First-principles data

orthorhombic (Pca2_1) HfO2(001) ferroelectric capacitor with Ti-terminated TiN(111) electrodes at zero bias, 8 cation planes thick, rock-salt TiN strained to fit the film, abrupt single-domain model, polarization counted from cubic fluorite, with 1/2 O removed and 1/2 N added for each outermost cation at its top interface / PBEsol with a finer k-mesh on r2SCAN+rVV10 geometries (remark: not checked against measurements) / energy difference between the polarities (polarized up minus down): -0.11 J/m²
β-gallium(III) oxide (space group C2/m), calcium–vacancy complex (CaGa–VO), charge +3, spin 1, on the Ga site with 4 O at a mean 1.84 Å and the O site with 3 Ga at a mean 1.91 Å, about C1 symmetry, nucleus: Ga with 6 O at 1.92 to 2.07 Å, 2.07 Å from the atom with the most spin, mean of 2 alike / DFT-HSE06 (remark: the sign means little, as η is near 1) / quadrupole coupling eQVzz/h of ⁶⁹Ga: -14.2 MHz / field-gradient asymmetry η: 0.97
(101)-oriented alpha-cristobalite SiO2 with 4.9 Q3 Si-OH surface sites per nm², band of the O-H stretch of weakly hydrogen-bonded OH bonded to Si (the 3rd highest in wavenumber of 3 such; one mode per cell) at the reacting site after the step Zr-O-H* + HfCl4 → Zr-O-HfCl3* + HCl (earlier: ZrCl4 binds at O-H and loses Cl as HCl, then H2O replaces the grafted group's Cl with OH, releasing HCl (three times)), 1.6 nm² cell / rev-vdW-DF2 (remark: such values missed their lab check in r2SCAN+rVV10; the product may have lower forms) / harmonic wavenumber: 3480 cm-1
amorphous oxide with a metal composition of In:Ga:Zn = 2:1:3, In atom (bonded to 6 O at 2.16 to 2.43 Å), defect-free, quenched sample 4 / DFT-r2SCAN (remark: such values missed their lab check, which had only other elements; a learned potential made the glass) / quadrupole coupling C_Q of ¹¹⁵In: 212 MHz / field-gradient asymmetry η: 0.31